DFT results

Crystal  Symmetry  Case  Method  Remark  Highest optical phonon frequency at Γ [cm-1]
Ni1 Sc2 Si2 Zn1  No. 25  -  PBEsol  doubtful: it relaxed to a cell whose proportions differ from the given one's by over 8%; without LO-TO splitting  388
Ce1 Mg1 Sn1  No. 139  -  PBEsol  without LO-TO splitting  242
F6 Sr1 Te1  No. 12  -  PET-MAD-S 1.6 (machine-learned potential)  without LO-TO splitting  561
Al1 F6 Ir1  No. 148  -  PBEsol  without LO-TO splitting  658
Cd3 Pt1  No. 123  -  PET-OMAD-S (machine-learned potential)  without LO-TO splitting  154
defect chalcopyrite CdAl2Se4  I-4  -  HSE06  without LO-TO splitting  374
L12 TiPd$_{3}$  No. 221  -3% axial strain in the [111] direction  r²SCAN  without LO-TO splitting  233
ordered Sr$_{1.5}$Ca$_{0.5}$Zn  No. 123  -  SevenNet-0 (machine-learned potential)  without LO-TO splitting  112
Pb5 S4 Se2 Sn1  No. 164  +2.4% isotropic strain within the (11-20) plane  SevenNet-l3i5 (machine-learned potential)  without LO-TO splitting  231
Sr4SbTe2Cl  I4/mmm  +1.2% biaxial strain in the (100) plane  PBEsol  without LO-TO splitting  143
Al1 As3 Ga1 In1  No. 44  -  PET-OMAD-S+D3(BJ) (machine-learned potential)  without LO-TO splitting  364
Hf2 Nb1 Se6  No. 148  -  r2SCAN+D3(BJ)  without LO-TO splitting  248
CuZnSn2O6  R3  -  SevenNet-l3i5 (machine-learned potential)  without LO-TO splitting  556
Au1 V1  No. 51  constrained to the VPt lattice  r²SCAN  without LO-TO splitting  295
Hf2Ti2N3  I4/mmm  -  PBEsol  without LO-TO splitting  711
Ag2 Ni1 W1  No. 123  -  HSE06  without LO-TO splitting  255
C3 S1 Se2 Y6  No. 12  4.5 GPa  MACE-MPA-0 (machine-learned potential)  without LO-TO splitting  437
Li1 Rb1 Se1  No. 129  -  PBEsol  without LO-TO splitting  358
ordered CaAuSb$_{0.75}$As$_{0.25}$  No. 44  -  PET-OMat-S (machine-learned potential)  without LO-TO splitting  193
Al1 Mn1 Ni1 W1  No. 216  -  PBEsol  without LO-TO splitting  330
Ag1 Na1 S1  No. 194  -  vdW-DF3-opt2  without LO-TO splitting  212
Ti2AgNiAl2  P-6m2  -  SevenNet-l3i5 (machine-learned potential)  without LO-TO splitting  313
In1 V1 Zr2  No. 123  -  PBEsol  without LO-TO splitting  210
Cu1 Nb2 Sb3  No. 115  +1.5% axial strain along [001] at fixed cross-section  PET-MAD-S 1.6 (machine-learned potential)  without LO-TO splitting  202